{"compound": "N,N'-dimethylacetamidine adsorbed on bare Cu(111)", "system": "undissociated, 1.14 molecules/nm²", "method": "r2SCAN+rVV10", "substrate deformation energy E_def,sub [eV]": 0.14, "adsorbate preparation energy [eV]": 0.26, "adsorbate-surface interaction energy relative to the deformed fragments [eV]": -1.62, "nonlocal correlation contribution to the adsorption energy (dispersion) [eV]": -0.50}
{"compound": "Hf(MeCp)2Me(OMe) adsorbed on amorphous Al2O3 with 7.2 OH per nm²", "system": "undissociated, 0.45 molecules/nm²", "method": "r2SCAN+rVV10", "remark": "one small patch, and a learned potential made the glass; the surface is metastable, as it has a lower form; a bond of the surface opens", "substrate deformation energy E_def,sub [eV]": 1.55, "adsorbate preparation energy [eV]": 1.20, "adsorbate-surface interaction energy relative to the deformed fragments [eV]": -4.27, "nonlocal correlation contribution to the adsorption energy (dispersion) [eV]": -0.78}
{"compound": "TiCl4/monoclinic WO3(001) adsorption system, bare surface", "system": "undissociated, 0.92 molecules/nm²", "method": "r2SCAN+rVV10", "substrate deformation energy E_def,sub [eV]": 0.47, "adsorbate preparation energy [eV]": 0.76, "adsorbate-surface interaction energy relative to the deformed fragments [eV]": -2.38, "nonlocal correlation contribution to the adsorption energy (dispersion) [eV]": -0.52, "adsorption ΔZPE [eV]": 0.02, "highest-frequency harmonic mode of the adsorbate [cm^-1]": 474}
{"compound": "InMe3 adsorbed on bare bixbyite Y2O3(111)", "system": "undissociated, 0.52 molecules/nm²", "method": "r2SCAN+rVV10", "substrate deformation energy E_def,sub [eV]": 0.21, "adsorbate preparation energy [eV]": 0.32, "adsorbate-surface interaction energy relative to the deformed fragments [eV]": -2.65, "nonlocal correlation contribution to the adsorption energy (dispersion) [eV]": -0.42}
{"compound": "AlHMe2 adsorbed on hydroxylated monoclinic HfO2(-111), with 2.3 terminal OH and 2.3 bridging OH per nm²", "system": "coverage 0.76 per nm², intact", "method": "r2SCAN+rVV10", "remark": "a bond of the surface opens", "substrate deformation energy E_def,sub [eV]": 1.44, "adsorbate preparation energy [eV]": 1.95, "adsorbate-surface interaction energy relative to the deformed fragments [eV]": -6.13, "nonlocal correlation contribution to the adsorption energy (dispersion) [eV]": -0.37}
{"compound": "MeNH2 adsorbed on Si(100)-(2×1), with one H on each dimer atom", "system": "coverage 0.85 per nm², intact", "method": "r2SCAN+rVV10", "substrate deformation energy E_def,sub [eV]": 0.01, "adsorbate preparation energy [eV]": 0.00, "adsorbate-surface interaction energy relative to the deformed fragments [eV]": -0.30, "nonlocal correlation contribution to the adsorption energy (dispersion) [eV]": -0.13}
{"compound": "NH3 adsorbed on GaAs(100)-(2×2), ending in As dimers with one H each", "system": "coverage 0.78 per nm², intact", "method": "r2SCAN+rVV10", "substrate deformation energy E_def,sub [eV]": 0.01, "adsorbate preparation energy [eV]": 0.00, "adsorbate-surface interaction energy relative to the deformed fragments [eV]": -0.35, "nonlocal correlation contribution to the adsorption energy (dispersion) [eV]": -0.12, "adsorption ΔZPE [eV]": 0.04, "highest-frequency harmonic mode of the adsorbate [cm^-1]": 3570}
{"compound": "MeOH adsorbed on a free monolayer of h-BN", "system": "coverage 0.74 per nm², intact", "method": "r2SCAN+rVV10", "substrate deformation energy E_def,sub [eV]": 0.00, "adsorbate preparation energy [eV]": 0.00, "adsorbate-surface interaction energy relative to the deformed fragments [eV]": -0.22, "nonlocal correlation contribution to the adsorption energy (dispersion) [eV]": -0.11, "adsorption ΔZPE [eV]": 0.02, "highest-frequency harmonic mode of the adsorbate [cm^-1]": 3775}